First-principles data

- tetragonal Ta5Si3: DFT (r2SCAN) coefficient of thermal expansion (CTE) in the a direction at 300 K 5.3 ppm/K, αb (300 K) 5.3 ppm/K, lattice thermal expansion coefficient (1/c)(dc/dT) at 300 K 6.7 ppm/K [experiment: linear thermal expansion coefficient 5.5 10⁻⁶/K (T2, along a, 293 to 1273 K), linear thermal expansion coefficient 8 10⁻⁶/K (T2, along c, 293 to 1273 K)]
- ZnCr2F12 [P-1]: r2SCAN+U+rVV10 magnetic moment per atom 0.1 μ_B/atom
- Ga7S10 [R32]: DFT (r2SCAN) Fröhlich α (electrons) 1.71, polaronic binding energy of a conduction electron 59 meV, polaronic electron mass 1.6 m_e, Fröhlich α (holes) 4.55, hole-polaron binding energy Eb 166 meV, mean longitudinal optical phonon energy 34 meV
- CaSnF6 [R-3], for T = 300 K: DFT (r2SCAN) median mean free path Λ of thermal energy carriers 2.9 nm, median vg of heat-carrying phonons 2.1 km/s, median lifetime of heat-carrying phonons 1.4 ps